We ran r2SCAN on PtAu in R-3m and found that its atomic volume is 16.3 Å^3/atom. When Sr3PbO4 in I4mm is calculated with LDA, the atomic volume is 16.0 Å^3/atom.